Simulation summary

Q: What does PBE+U give for GdCo4C (P6/mmm)?
A: The net magnetic moment is 0.69 μB per atom.

Q: What does DFT-LDA give for Fe$_{4}$SeTe$_{3}$ (P4mm, no. 99) (ε_[100] = -1.5%, uniaxial)?
A: The net magnetic moment is 1.11 μB per atom.

Q: What does r²SCAN give for spinel MnFe$_{2}$O$_{4}$ (Fd$\bar{3}$m, no. 227)?
A: The net magnetic moment is 0.71 μB per atom.
In experiments on it, the saturation moment per atom is 0.657 μB (spinel).

Q: What does GGA-PBEsol give for Co$_{2}$NiAl intermetallic (Pmmm, no. 47) (in the unit cell of Co$_{2}$PtAl)?
A: The net magnetic moment is 0.74 μB per atom.

Q: What does GGA-PBE give for MnFePd$_{6}$ intermetallic (P4/mmm, no. 123) (in the unit cell of MnFeNi$_{6}$)?
A: The net magnetic moment is 1.02 μB per atom.

Task: estimate the DFT-LDA result for Mg2PrCu9 (P63/mmc).
Answer: net magnetic moment 0.19 μB per atom

Task: estimate the DFT-LDA result for Mn$_{2}$ZnS$_{3}$ (manganese zinc sulfide) (Immm, no. 71) (ε = +4.5% along [001], all other strain components zero) (remark: not the ground state).
Answer: net magnetic moment 1.45 μB per atom

Task: estimate the GGA-PBE result for CrTaO$_{4}$ (chromium tantalum oxide) (Cmmm, no. 65) (in the unit cell of CrVO$_{4}$).
Answer: net magnetic moment 0.49 μB per atom

Q: What does DFT-LDA give for VHfTaTe6 (P3m1)?
A: The net magnetic moment is 0.10 μB per atom.

Task: estimate the GGA-PBE result for Fe$_{2}$Pt$_{3}$PdNi$_{2}$ intermetallic (Pmm2, no. 25) (ε_[001] = -0.8%, uniaxial).
Answer: net magnetic moment 1.15 μB per atom

Q: What does DFT-LDA give for CsTiOSe (Pmm2, no. 25)?
A: The net magnetic moment is 0.17 μB per atom.

Q: What does LDA (VWN) give for MnBi intermetallic (P6$_{3}$/mmc, no. 194)?
A: The net magnetic moment is 1.66 μB per atom.
Measurements on it find a saturation moment per atom of 1.9 μB (NiAs type).